Within r²SCAN, Au3LaSc2 (space group P4/mmm) is found to have a plasma frequency of 4.79 eV, a rms Fermi velocity of 5.37 ×10⁵ m/s, a resistivity times mean free path of 12.1 ×10⁻¹⁶ Ω m², a lowest plasma frequency of 2.78 eV, a highest plasma frequency of 5.53 eV and a resistivity times mean free path along best axis of 9.31 ×10⁻¹⁶ Ω m².

EuO8TiV2 (space group C2) was studied in r²SCAN, where its plasma frequency equals 0.90 eV, its rms Fermi velocity equals 0.85 ×10⁵ m/s, its resistivity times mean free path equals 85.9 ×10⁻¹⁶ Ω m², its lowest plasma frequency equals 0.25 eV, its highest plasma frequency equals 1.18 eV and its resistivity times mean free path along best axis equals 61.4 ×10⁻¹⁶ Ω m².

AsP4Y5 (space group Immm) was studied in r²SCAN, where its plasma frequency equals 1.69 eV, its rms Fermi velocity equals 5.85 ×10⁵ m/s, its resistivity times mean free path equals 103 ×10⁻¹⁶ Ω m², its lowest plasma frequency equals 1.66 eV, its highest plasma frequency equals 1.71 eV and its resistivity times mean free path along best axis equals 101 ×10⁻¹⁶ Ω m².

AgPt14Sb (space group Cmmm) was studied in r²SCAN, where its plasma frequency equals 6.41 eV, its rms Fermi velocity equals 5.32 ×10⁵ m/s, its resistivity times mean free path equals 6.97 ×10⁻¹⁶ Ω m², its lowest plasma frequency equals 5.97 eV, its highest plasma frequency equals 6.73 eV and its resistivity times mean free path along best axis equals 6.39 ×10⁻¹⁶ Ω m².

Within r²SCAN, Co6CrMn5 (space group Immm) is found to have a plasma frequency of 3.13 eV, a rms Fermi velocity of 3.01 ×10⁵ m/s, a resistivity times mean free path of 17.0 ×10⁻¹⁶ Ω m², a lowest plasma frequency of 2.99 eV, a highest plasma frequency of 3.30 eV and a resistivity times mean free path along best axis of 14.9 ×10⁻¹⁶ Ω m².

MgRh6P4 (space group P-6m2) was studied in r²SCAN, where its plasma frequency equals 2.59 eV, its rms Fermi velocity equals 3.03 ×10⁵ m/s, its resistivity times mean free path equals 24.3 ×10⁻¹⁶ Ω m², its lowest plasma frequency equals 2.59 eV, its highest plasma frequency equals 2.59 eV and its resistivity times mean free path along best axis equals 23.9 ×10⁻¹⁶ Ω m².

P2Pd4Sr (space group Cmmm) was studied in r²SCAN, where its plasma frequency equals 3.92 eV, its rms Fermi velocity equals 4.72 ×10⁵ m/s, its resistivity times mean free path equals 16.9 ×10⁻¹⁶ Ω m², its lowest plasma frequency equals 3.73 eV, its highest plasma frequency equals 4.02 eV and its resistivity times mean free path along best axis equals 15.8 ×10⁻¹⁶ Ω m².

Within r²SCAN, LiCu2Se2 (space group P-3m1) is found to have a plasma frequency of 3.04 eV, a rms Fermi velocity of 3.06 ×10⁵ m/s, a resistivity times mean free path of 17.0 ×10⁻¹⁶ Ω m², a lowest plasma frequency of 2.41 eV, a highest plasma frequency of 3.31 eV and a resistivity times mean free path along best axis of 14.6 ×10⁻¹⁶ Ω m².